Calculated properties

We ran OFR2 on La6AlInC2 (space group Fm-3m) (remark: doubtful: the cell and its end members may not have kept one structure) and found that its energy relative to the composition-weighted average of La3AlC and La3InC in their Pm-3m forms is 0.406 meV per atom.